Calculated properties

With r²SCAN, we obtain for Ga4IrRh2Ca (space group R-3m) a 4d orbital population per Rh atom (occupied states) of 8.4, a centroid of the occupied Rh 4d PDOS (E_F = 0) of -2.72 eV, a 5d orbital population per Ir atom (occupied states) of 8.1, a centroid of the occupied Ir 5d PDOS (E_F = 0) of -3.35 eV, a 4s orbital population per Ga atom (occupied states) of 1.1 and a centroid of the occupied Ga 4s PDOS (E_F = 0) of -7.09 eV.
Calculations on Sn2Co2Ti (space group Pmmn) with r²SCAN yield a d ln M/d ln V of 2.68 and a bulk modulus −V(∂P/∂V) of 135 GPa.
Calculations on Ca2AgGaF8 (space group Cmmm) with r²SCAN yield an average Bader volume per Ag atom of 20.9 Å3, an average Bader volume per Ca atom of 12.2 Å3, an average Bader volume per Ga atom of 6.5 Å3 and an average Bader volume per F atom of 15.5 Å3.
Calculations on NaEuSe2O8 (space group P-1) with r²SCAN yield a net magnetic moment μ of 0.50 μB per atom.
Calculations on CaNi2GeP (space group I4mm) with r²SCAN yield an average volume per atom of 15.2 Å^3/atom.
With r²SCAN, we obtain for Ca3ZnGe2 (space group Pnma) a closest Zn–Ge contact distance of 2.53 angstrom, a closest Ca–Ge contact distance of 3.02 angstrom and a closest Ca–Zn contact distance of 3.03 angstrom.
With r²SCAN, we obtain for Mo6Ta2Ti (space group P-31m) a CIELAB lightness of 80, a colour parameter a* of 2, a yellowness (b*) of -1 and a chroma C* of 2.
Calculations on La6Se5 (space group C2/m) with HSE yield a calculated bandgap of 0.00 eV.
With r²SCAN, we obtain for Ni2HfB4 (space group Immm) an absolute value of the nuclear quadrupole coupling constant of nickel of 10.7 MHz and a Ni NQR frequency ν_NQR (highest line) of 5.77 MHz.
With HSE, we obtain for Li2TlI2Br (space group P-4m2) a calculated direct band gap of 4.19 eV, a calculated energy gap including spin-orbit interaction of 3.01 eV and a calculated lowest direct energy gap with spin–orbit effects of 3.69 eV.
With r²SCAN, we obtain for Al8Mn4Pr (space group I4/mmm) an electronic DOS at the Fermi energy of 0.33 per eV per atom.
Calculations on Al4Zn3Sr2Ge (space group P-4m2) with r²SCAN yield a bare conduction-electron plasma energy E_p of 4.21 eV, an unscreened plasma energy (minimum over polarisation directions) of 3.03 eV, a position of the lowest plasmon resonance of 12.78 eV, a plasmonic FOM (−Re ε/Im ε) at 633 nm of 0.05, a percentage of solar radiation absorbed by an opaque slab of 39 % and a fraction of daylight transmitted by a 10-nm-thick film of 21 %.